Computed values

* Ga2Ba3Ge2(010) surface (Immm, #71), 5.0 Å thick film: HSE06 hybrid DFT (remark: doubtful: it includes the strain energy of another functional's geometry) surface energy 0.66 J/m²
* TlBeBr3(001) surface (C2/m, #12), 5.4 Å thick film: HSE06 hybrid DFT surface energy 0.01 J/m²